DFT results

Compound  Symmetry  Case  Functional  Result  measured
Ag2Cu7  I4/mmm  -  LDA  mass density 10.09 g/cm3; formation energy with respect to competing phases 50 meV atom⁻¹; density of states at the Fermi energy 0.29 per eV per atom  -
Pt7Co5  Cm  -  r²SCAN  mass density 16.70 g/cm3; formation energy with respect to competing phases 45 meV atom⁻¹; cohesive energy 5.38 eV/atom; density of states at the Fermi energy 0.61 per eV per atom  -
beta-tin  I41/amd  spin-unpolarized  r2SCAN+rVV10  mass density 7.27 g/cm3; cohesive energy 3.39 eV/atom; density of states at the Fermi energy 0.429 per eV per atom  Sn (I41/amd): cohesive energy = 3.13 eV per atom; Sn (white tin, I41/amd): density = 7.3 g/cm³ (293 K)
Sc4As2O  I4/mmm  -  r2SCAN+rVV10  mass density 4.68 g/cm3; formation energy with respect to competing phases 131 meV atom⁻¹; cohesive energy 5.46 eV/atom; density of states at the Fermi energy 0.55 per eV per atom  -
Mo2Ba3O9  R-3c  -  r²SCAN  mass density 6.02 g/cm3; formation energy with respect to competing phases 8 meV atom⁻¹; cohesive energy 5.86 eV/atom  -
Au2InGa  P21/m  -  r2SCAN+rVV10  mass density 12.56 g/cm3; formation energy with respect to competing phases 14 meV atom⁻¹; cohesive energy 3.55 eV/atom; density of states at the Fermi energy 0.27 per eV per atom  -
LiNb36B24  P4/m  no spin  r²SCAN  mass density 7.77 g/cm3; cohesive energy 6.86 eV/atom; density of states at the Fermi energy 0.242 per eV per atom  -
Mg36N  P-3m1  spin-unpolarized  r²SCAN  mass density 1.82 g/cm3; cohesive energy 1.83 eV/atom; density of states at the Fermi energy 0.333 per eV per atom  -
NbTiYO6  Pna21  -  r2SCAN+U  mass density 5.13 g/cm3; formation energy with respect to competing phases 8 meV atom⁻¹  -
Pt8BaK3  R3m  -  r²SCAN  mass density 12.64 g/cm3; formation energy with respect to competing phases 14 meV atom⁻¹; cohesive energy 4.63 eV/atom; density of states at the Fermi energy 0.32 per eV per atom  -
lithium orthotitanate (Li4TiO4)  Cmcm  -  r²SCAN  mass density 2.61 g/cm3; formation energy with respect to competing phases -5 meV atom⁻¹; cohesive energy 5.07 eV/atom  -
La2Sr2O5  Cmce  -  r²SCAN  mass density 6.17 g/cm3; formation energy with respect to competing phases 60 meV atom⁻¹; cohesive energy 6.16 eV/atom  -
Ga3Cu3Te4Se2  C2  -  r2SCAN+rVV10  mass density 5.90 g/cm3; formation energy with respect to competing phases 17 meV atom⁻¹; cohesive energy 3.46 eV/atom  -
Al4Ti2Ho  I4/mmm  -  r²SCAN  mass density 4.79 g/cm3; formation energy with respect to competing phases 27 meV atom⁻¹; density of states at the Fermi energy 0.61 per eV per atom  -
CoFeZr  Imma  spin-unpolarized  r²SCAN  mass density 8.50 g/cm3; cohesive energy 4.99 eV/atom; density of states at the Fermi energy 1.056 per eV per atom  -
Bi3SbS6  P-1  spin-unpolarized  r2SCAN+rVV10  mass density 5.97 g/cm3; cohesive energy 3.28 eV/atom  -